r2SCAN run on C4 Cu2 K1 Na1 [P4/mmm] finished: formation enthalpy = 0.23 eV per atom
HSE06 run on Al1 F6 Ir1 [R-3] finished: formation enthalpy = -2.60 eV per atom
r2SCAN run on MoCr3Al2C2 [P3m1] finished: formation enthalpy = -0.11 eV per atom
r2SCAN run on Be1 P1 Rb1 [P63/mmc] finished: formation enthalpy = -0.50 eV per atom
rev-vdW-DF2 run on CrSeSO8 [Cm] finished: formation enthalpy = -1.13 eV per atom
SevenNet-0 (machine-learned potential) run on Cu2 Nb1 Sn4 Zr1 [Cmm2], Cmm2 configuration finished: formation enthalpy = -0.10 eV per atom
r2SCAN run on Al4 Ru5 Ti3 [Pmm2] (remark: doubtful: it includes the strain energy of another functional's geometry) finished: formation enthalpy = -0.70 eV per atom
vdW-DF-cx run on Co8 Ta1 Ti1 W2 [P3m1] (remark: doubtful: it includes the strain energy of another functional's geometry) finished: formation enthalpy = -0.17 eV per atom
PET-MAD-S 1.6 (machine-learned potential) run on Al1 Br4 Cu1 [I-4] finished: formation enthalpy = -1.12 eV per atom
SCAN+rVV10 run on Hf1 S4 Se4 Sn3 [Pm] (remark: doubtful: it includes the strain energy of another functional's geometry) finished: formation enthalpy = -0.70 eV per atom
LDA run on NbIr3 [P63/mmc] finished: formation enthalpy = -0.66 eV per atom
PET-OMat-S (machine-learned potential) run on Ag5 Ga1 Mn2 [Pbam] (remark: not the ground state) finished: formation enthalpy = 0.12 eV per atom
PBEsol run on Ag2 Co2 Cu3 [I4mm] finished: formation enthalpy = 0.25 eV per atom
HSE06 run on Nb1 W1 Zr10 [P-1] (remark: doubtful: it includes the strain energy of another functional's geometry) finished: formation enthalpy = 0.12 eV per atom
r2SCAN run on Al4 Bi3 Sb1 [I4mm] (remark: doubtful: it relaxed to a cell whose proportions differ from the given one's by over 8%) finished: formation enthalpy = 0.02 eV per atom
r2SCAN run on YCo2Sb2 [I4/mmm] finished: formation enthalpy = -0.38 eV per atom
WC run on Hg8 Se3 Te5 [P3m1] (remark: doubtful: it includes the strain energy of another functional's geometry) finished: formation enthalpy = -0.15 eV per atom
PBEsol run on Ag2 Al1 Ga1 Te6 Zn2 [P1] finished: formation enthalpy = -0.29 eV per atom
SCAN+rVV10 run on Ag1 Al6 Co5 [Cmmm] (remark: doubtful: it includes the strain energy of another functional's geometry) finished: formation enthalpy = -0.54 eV per atom
MACE-MPA-0 (machine-learned potential) run on Au3 Co3 Fe1 [R3m] finished: formation enthalpy = 0.28 eV per atom
HSE06 run on Ba1 Nb1 P2 [R-3m] (remark: doubtful: it includes the strain energy of another functional's geometry) finished: formation enthalpy = -0.88 eV per atom
r2SCAN run on C1 Hf1 Si1 Ti1 [R3m] finished: formation enthalpy = -0.77 eV per atom
vdW-DF-cx run on TiSn3S4Se4 [Pm] (remark: doubtful: it includes the strain energy of another functional's geometry) finished: formation enthalpy = -0.69 eV per atom
PET-OMat-S (machine-learned potential) run on La2PtPd [Pmc21] finished: formation enthalpy = -1.00 eV per atom
PBEsol run on B1 Lu1 P1 Ru2 [Cmcm] finished: formation enthalpy = -0.71 eV per atom
PBEsol run on Be2 Mg1 S3 [Cc] finished: formation enthalpy = -1.17 eV per atom
HSE06 run on Bi1 S1 Sc2 [R-3m] finished: formation enthalpy = -1.36 eV per atom
SCAN+rVV10 run on Ba1 Bi2 Li4 [R-3m] finished: formation enthalpy = -0.78 eV per atom
PET-MAD-S 1.6 (machine-learned potential) run on Cd1 Hg3 S3 Se1 [Amm2] finished: formation enthalpy = -0.37 eV per atom
RPA@r2SCAN run on Cu1 In1 Ir1 Zr1 [F-43m] finished: formation enthalpy = -0.48 eV per atom
PBEsol run on Al1 Mg2 Zn1 [P63/mmc] finished: formation enthalpy = 0.04 eV per atom
SevenNet-0 (machine-learned potential) run on Cu1 O1 [P4/nmm] (remark: doubtful: it includes the strain energy of another functional's geometry) finished: formation enthalpy = -0.44 eV per atom [lab value: Cu1 O1 (C2/c): formation enthalpy -157 kJ/mol (298 K)]